According to r2SCAN with HSE06 band edges, a silver vacancy (V$_{Ag}$) in Ag$_{2}$GaInS$_{4}$ [No. 82] (2c position, (x, y, z) = (0, 0.5, 0.25), growth chemical potentials minimizing the defect's E$_{form}$) has a defect formation energy of the +1 charge state for E$_{F}$ at the valence band edge of 1.63 eV, a defect formation energy of the 0 charge state for E$_{F}$ at the valence band edge of 1.20 eV and a defect formation energy of the -1 charge state for E$_{F}$ at the valence band edge of 1.30 eV.
According to r2SCAN+rVV10 with HSE06 band edges, a molybdenum atom occupying a vanadium lattice site (Mo$_{V}$) in Cu$_{6}$NbTe$_{8}$V [No. 111] (in the growth regime where the defect forms most readily) (remark: further charges may be stable) has a defect formation energy of the +1 charge state for E$_{F}$ at the valence band edge of -0.35 eV and a defect formation energy of the -1 charge state for E$_{F}$ at the valence band edge of 2.02 eV.
According to r2SCAN with HSE06 band edges, a praseodymium atom occupying a calcium lattice site (Pr$_{Ca}$) in brownmillerite C2A (in the growth regime where the defect forms most readily) has a defect formation energy of the +1 charge state for E$_{F}$ at the valence band edge of -3.06 eV, a defect formation energy of the -1 charge state for E$_{F}$ at the valence band edge of 6.33 eV, a defect formation energy of the -2 charge state for E$_{F}$ at the valence band edge of 11.53 eV and a defect formation energy of the -3 charge state for E$_{F}$ at the valence band edge of 16.92 eV.
At the r2SCAN+rVV10 with HSE06 band edges level, interstitial H in BaCaTe4 [P4/nbm] (in the growth that favours it most) (remark: further charges may be stable) shows a defect formation energy of the +1 charge state for E$_{F}$ at the valence band edge of 1.95 eV and a defect formation energy of the -1 charge state for E$_{F}$ at the valence band edge of 2.22 eV.